r2SCAN+rVV10 run on VTeSe (#12) finished: V 3d contribution to N(E_F) in states per eV per V atom = 0.71, Te 5s contribution to N(E_F) in states per eV per Te atom = 0.005, Te 5p contribution to N(E_F) in states per eV per Te atom = 0.32, Se 4p contribution to N(E_F) in states per eV per Se atom = 0.11